We ran r2SCAN on Cu in an interstitial position (Cu_{i}) in quartz (SiO2) (space group P3221) (q = +1) (remark: such values missed their lab check) and found that its O 1s E_B(defective) − E_B(pristine) in the initial-state picture for an atom 3.4 Å from the defect centre is 0.85 eV and its O 1s E_B(defective) − E_B(pristine) in the initial-state picture for an atom 3.5 Å from the defect centre is 0.81 eV.